Computed values

Q: What does r2SCAN+rVV10 give for a slab model of the antipolar orthorhombic Pbca HfO2 (001) surface (free-standing, 6 cation layers) (2 Al on Hf sites and 1 O vacancy per 52 Å² cell, dopants in the innermost layers, clean surfaces, indices of the 10.0 × 5.2 × 5.0 Å bulk cell) (remark: not checked against measurements; the doped film is only metastable; the k-mesh can miss a band edge)?
A: The ionisation energy on the higher-vacuum-level side is 7.09 eV, the ionisation energy on the lower-vacuum-level side is 6.67 eV, the electron affinity χ on the side with the higher vacuum level is 3.46 eV, the χ (surface with lower E_vac) is 3.04 eV and the computed bandgap (counting any surface states) is 3.63 eV.